{"formula": "aqueous cleavage of the Si-N bond of Si(OSi(OH)3)(OH)2-NHSiH3 (a cluster model of nitride with silica on it) by HF with HCl", "case": "microsolvated by 3 additional H2O, c(preassociated etchant) = 1 mol/L, associative path", "xc": "ωB97M-V/SMD//B3LYP-D4", "remark": "this method missed its lab check; the change with temperature is unreliable; ωB97M-V's Si-N barriers are far below those from measured etch rates", "Δ‡G at 80 °C (greatest increase from the reactants or any preceding local minimum) [kJ mol⁻¹]": 23.4, "log10 of the Eyring rate constant per bond (s⁻¹) at 80 °C and 1 M preassociated etchant": 9.4}
{"formula": "aqueous acid hydrolysis with H₃O⁺ of the Sc–O bond of Sc(OH)₂(H₂O)–OSi(OH)₃ (cluster model of Sc silicate)", "case": "3 more waters included explicitly, 1 mol dm⁻³ etchant, proceeds by hydrolysis", "xc": "ωB97M-V/SMD//B3LYP-D4", "remark": "this method missed its lab check; the change with temperature is unreliable; the metal has fewer neighbors than in many solids, so may react far more easily than its film; the metal may hold too few waters; ωB97M-V's barriers on metals are below measured ones; forms with a further bridge, which can be much lower, were left out", "Δ‡G at 80 °C (greatest increase from the reactants or any preceding local minimum) [kJ mol⁻¹]": 60.6, "common logarithm of the transition-state theory (TST) rate per bond per second in 1 molar etchant at 80 °C": 3.9, "Δ‡G at 160 °C (greatest increase from the reactants or any preceding local minimum) [kJ mol⁻¹]": 63.0, "common logarithm of the transition-state theory (TST) rate per bond per second in 1 molar etchant at 160 °C": 5.4}
{"formula": "aqueous cleavage of the Si-Si bond of SiH-Si at a corner of a ten-atom cage cut from silicon and capped with H, as on a (111) face (a cluster model of silicon) by acid hydrolysis with H3O⁺", "case": "3 more waters included explicitly, 1 mol dm⁻³ etchant, proceeds directly with no adduct", "xc": "ωB97M-V/SMD//B3LYP-D4", "remark": "this method missed its lab check; the change with temperature is unreliable; probably too high, as the hydronium must stay beside the bond", "Δ‡G at 80 °C (greatest increase from the reactants or any preceding local minimum) [kJ mol⁻¹]": 204.7, "common logarithm of the transition-state theory (TST) rate per bond per second in 1 molar etchant at 80 °C": -17.4, "Δ‡G at 160 °C (greatest increase from the reactants or any preceding local minimum) [kJ mol⁻¹]": 219.8, "common logarithm of the transition-state theory (TST) rate per bond per second in 1 molar etchant at 160 °C": -13.5}
{"formula": "hydrolytic Si–O bond scission of Si(OH)₃-OH by H₃O⁺ in aqueous acid", "case": "6 added explicit waters, c(etchant) = 1 mol/L, along the associative path", "xc": "ωB97M-V/SMD//B3LYP-D4", "remark": "this method missed its lab check; the change with temperature is unreliable; probably too high, as the hydronium must stay beside the bond", "Δ‡G at 80 °C (greatest increase from the reactants or any preceding local minimum) [kJ mol⁻¹]": 72.6, "common logarithm of the transition-state theory (TST) rate per bond per second in 1 molar etchant at 80 °C": 2.1, "Δ‡G at 160 °C (greatest increase from the reactants or any preceding local minimum) [kJ mol⁻¹]": 89.3, "common logarithm of the transition-state theory (TST) rate per bond per second in 1 molar etchant at 160 °C": 2.2}
{"formula": "Ge–H bond of the SiGe model cluster Ge(SiH₃)₃–H oxidized by aqueous H₂O₂ in the presence of NH₃", "case": "one-step oxidation mechanism, with 3 additional explicit waters, etchant as a preformed complex at 1 M", "xc": "ωB97M-V/SMD//B3LYP-D4", "remark": "this method missed its lab check; the change with temperature is unreliable; B3LYP-D4 and ωB97M-V disagree, so the saddle may be misplaced; probably too high, as this functional overestimates saddles with a long O-O bond; ωB97M-V's barriers for Ge and SiGe are far above those from measured etch rates", "Δ‡G at 80 °C (greatest increase from the reactants or any preceding local minimum) [kJ mol⁻¹]": 162.0, "log10 of the Eyring rate constant per bond (s⁻¹) at 80 °C and 1 M preassociated etchant": -11.1}
{"formula": "aqueous oxidation of the Si-Si bond of SiH(OSiH3)2-SiH3 (a cluster model of silicon's native oxide) by peracetic acid with HF", "case": "extra explicit H2O: 3, etchant: 1 M and preassociated, oxidation: multistep", "xc": "ωB97M-V/SMD//B3LYP-D4", "remark": "this method missed its lab check; the change with temperature is unreliable", "Δ‡G at 80 °C (greatest increase from the reactants or any preceding local minimum) [kJ mol⁻¹]": 105.7, "log10 of the Eyring rate constant per bond (s⁻¹) at 80 °C and 1 M preassociated etchant": -2.8}
{"formula": "aqueous cleavage of the Si-N bond of Si(OH)₃-NHSi(OH)₃ (a cluster model of silicon nitride) by the HO₂⁻ anion with its O-O bond intact", "case": "3 added explicit waters, c(etchant) = 1 mol/L, along the associative path", "xc": "ωB97M-V/SMD//B3LYP-D4", "remark": "this method missed its lab check; the change with temperature is unreliable; ωB97M-V's Si-N barriers are far below those from measured etch rates", "Δ‡G at 80 °C (greatest increase from the reactants or any preceding local minimum) [kJ mol⁻¹]": 50.5, "common logarithm of the transition-state theory (TST) rate per bond per second in 1 molar etchant at 80 °C": 5.4}
{"formula": "aqueous oxidation of the Si-Ge bond of Si(OH)-Ge at a corner of a ten-atom cage cut from silicon and capped with H, as on a (111) face, with Si elsewhere (a cluster model of SiGe) by peracetic acid", "case": "explicit solvation by 3 extra waters, 1 molar etchant, oxidation in more than one elementary step", "xc": "ωB97M-V/SMD//B3LYP-D4", "remark": "this method missed its lab check; the change with temperature is unreliable; ωB97M-V's barriers for Ge and SiGe are far above those from measured etch rates", "Δ‡G at 80 °C (greatest increase from the reactants or any preceding local minimum) [kJ mol⁻¹]": 99.8, "common logarithm of the transition-state theory (TST) rate per bond per second in 1 molar etchant at 80 °C": -1.9}